Compound	Symmetry	System	Functional	Remark	Result	expt.
gamma-silicon nitride	-	Si-site Fe (Fe_Si) (6-fold site), doped with 16.7% iron	HSE	-	computed largest spacing between adjacent energy levels near the Fermi level 2.247 eV; computed gap between the highest occupied and lowest unoccupied levels 2.247 eV; net spin magnetic moment per cell 2 Bohr magnetons; largest local spin magnetic moment μ_spin 1.868 Bohr magnetons	undoped Si3N4 (c (cubic), Fd-3m): band gap 4.8 eV
Sb₂SeSTe	P2/m	-	GGA-PBE	-	computed largest spacing between adjacent energy levels near the Fermi level 0.381 eV; computed gap between the highest occupied and lowest unoccupied levels 0.381 eV	-
ordered Cd₀.₈Zn₀.₂Se	I4̄m2	Se-site P (P_Se) (site 1 of 3), doped with 10% phosphorus	HSE	doubtful: the k-mesh, or the interpolation on it, may be too coarse	computed largest spacing between adjacent energy levels near the Fermi level 1.347 eV; net spin magnetic moment per cell 0.000 Bohr magnetons; largest local spin magnetic moment μ_spin 0.000 Bohr magnetons	-
Zr₂GeSiO₈	I4̄	Zr-site Ta (Ta_Zr) (site 1 of 2), 1/8 substitution	GGA-PBE	-	computed largest spacing between adjacent energy levels near the Fermi level 3.521 eV; computed gap between the highest occupied and lowest unoccupied levels 0.196 eV	-
Zr₃N₄ (zirconium(IV) nitride)	I4̄3d	neutral N-site vacancy (V_N), 28-atom supercell	GGA-PBE	-	computed largest spacing between adjacent energy levels near the Fermi level 0.948 eV; computed gap between the highest occupied and lowest unoccupied levels 0.000 eV	undoped Zr3N4 (cubic Th3P4 type, I-43d): band gap 1.6 eV (direct; spectroscopy combined with theory, soft X-ray spectroscopy)
InGaSe2	-	Cd substituting for In in a sheet, 1 in 9	vdW-DF-C09	-	computed largest spacing between adjacent energy levels near the Fermi level 1.315 eV; computed gap between the highest occupied and lowest unoccupied levels 0.000 eV	-
beta-silicon carbide	-	Si-site Sn (Sn_Si), 1/27 substitution	HSE06@PBE	-	computed largest spacing between adjacent energy levels near the Fermi level 2.217 eV; computed gap between the highest occupied and lowest unoccupied levels 2.217 eV	undoped SiC (3C, F-43m): band gap 2.36 eV (298 K)
Cd3Se2Te	P63mc	Ag substituting for Cd (next to 4 Se), 1 in 18	r²SCAN	-	computed largest spacing between adjacent energy levels near the Fermi level 0.590 eV; computed gap between the highest occupied and lowest unoccupied levels 0.000 eV	-